{"formula": "Al3Sc", "sg": "Pm-3m", "case": "F migration by the interstitial mechanism", "xc": "r²SCAN + harmonic transition-state theory", "remark": "not checked against measurements", "log10 of the diffusivity in m²/s (100 °C)": -14.5, "log10 of the diffusivity in m²/s (400 °C)": -11.0, "log10 of the diffusivity in m²/s (800 °C)": -9.4, "activation energy of diffusion (Arrhenius slope at 400 °C) [eV]": 0.58, "log10 of the diffusion prefactor D0 in m²/s (400 °C)": -6.7}